DFT results

Within an optimally tuned hybrid (PBE-based, with a spin-orbit correction), Sc3Ga5O12 in P21 is found to have a calculated excess of the least direct gap over the band gap, by the optimally tuned hybrid of 0.00 eV.
Within an optimally tuned hybrid (PBE-based, with a spin-orbit correction), CuInSi₂As₄ in #82 is found to have a calculated excess of the least direct gap over the band gap, by the optimally tuned hybrid of 0.05 eV.